Computed values

As measured, NiS (P63/mmc) has a = 3.439, c = 5.348 Å (NiAs type, form stable above 485 C).
Q: What does optB88-vdW give for alpha-NiS?
A: The lattice constant a is 3.457 Å and the c-axis lattice parameter is 5.227 Å.